Simulation summary

compound	system	functional	remark	result
OH adsorbed on Si(111), with one Cl on each top Si atom	coverage 0.87 per nm², intact	ωB97M-V//r2SCAN+rVV10	not checked against measurements	E_slab+ads − E_slab − E_ads,free -1.88 eV
Ir_3 on ML 1T-HfS2	lowest form found, including any reaction with the surface	rev-vdW-DF2	the same calculation in r2SCAN+rVV10 missed its lab check; it reacts with the surface, and a lower structure may well be missing	−E_form per atom of the adsorbed cluster, relative to isolated adatoms (positive = stable) 1.19 eV; ΔE per atom relative to bulk metal 1.27 eV; per-atom atomization energy of the supported cluster, to free atoms and the bare surface 6.44 eV
Mo monomer on a pseudomorphic W monolayer supported on Mo(110)	-	DFT (PBEsol)	not checked against measurements; the added element's arrangement is assumed	minimum activation energy for surface diffusion by hopping 0.772 eV
the reaction AlBrI3* → AlBrI2* + I* on Al-terminated Al3Ta(110)	-	rev-vdW-DF2	this method puts whole depositions too far uphill; a bond is so stretched that an adsorbate may be little more than its pieces	reaction energy for separately adsorbed reactants and products -0.69 eV
the reaction hfac* + CH3CH2OH* → Hhfac* + CH3CH2O* on Rh(111)	Hhfac: hexafluoroacetylacetone (enol), hfac: hexafluoroacetylacetonate	harmonic transition-state theory on rev-vdW-DF2	this method missed its lab check on barriers; a lower minimum lies just before the saddle	log10 of the forward rate constant in s⁻¹ at 200 °C, per site at unit coverages 11.0; log10 of the forward rate constant in s⁻¹ at 300 °C, per site at unit coverages 11.1; log10 of the forward rate constant in s⁻¹ at 400 °C, per site at unit coverages 11.1
adsorbed SiF4 on a fluorinated wz-ZnO (10-10) surface carrying 11.9 F atoms per nm²	coverage 0.75 per nm², intact	rev-vdW-DF2//r2SCAN+rVV10	not checked against measurements; distant slab atoms move, so it may depend on the cell's size; the surface is metastable, as it has a lower form; a bond of the surface opens	E_slab+ads − E_slab − E_ads,free -0.02 eV
gas-phase ion-pair formation e⁻ + Ti(NHMe)(OMe)3 → Ti(NHMe)(OMe)2⁺ + OCH3⁻ + e⁻	-	ωB97M-V//ωB97X-D3(BJ)	not checked against measurements	thermodynamic energy threshold E_thr at 0 K 8.87 eV
wurtzite Al0.75Sc0.25N with 16.7% In on the cation sublattice	stress-free, one quasi-random Al28Sc12In8N48 cell	HSE06 hybrid DFT	-	longitudinal wave velocity along the c axis at constant electric displacement 8.24 km/s
the gas-phase ion-pair formation e⁻ + AsH(NMe2) → AsH⁻ + NMe2⁺ + e⁻	-	B2GP-PLYP-D3(BJ)//ωB97X-D3(BJ)	not checked against measurements; a ground state's spin is unsure; the ion is taken intact, though it has a lower isomer	thermodynamic energy threshold E_thr at 0 K 10.22 eV
amorphous Al2O3 with 7.2 OH per nm²	reaction O-H* + SiH3Me → O-SiH2Me* + H2 (SiH3Me = methylsilane), 1.11 nm² cell	HSE06-D3(BJ)//r2SCAN+rVV10	not checked against measurements; one patch of a glass that a learned potential made; other bonds change too; the slab has a lower form	ΔE_rxn (separated reactants → adsorbed products) -0.81 eV; energy of the separated products relative to the separated reactants -0.67 eV; by-product desorption energy 0.14 eV
gaseous Fe(CO)3(PH3)	name: tricarbonyl(phosphine)iron	r2SCAN-D4//ωB97X-D3(BJ)	not checked against measurements; the double hybrid and the other functionals disagree; a ground state's spin is unsure	adiabatic electron affinity 1.96 eV
gaseous SnF4(CO)	name: carbonyltetrafluorotin	ωB97M-V//ωB97X-D3(BJ)	-	contribution of fluorine 2p atomic orbitals to the molecular orbital that loses an electron on vertical ionization 65 %; contribution of carbon 2s atomic orbitals to the molecular orbital that loses an electron on vertical ionization 20 %; contribution of carbon 2p atomic orbitals to the molecular orbital that loses an electron on vertical ionization 10 %; RMS radius of the vertically ionized orbital 2.0 Å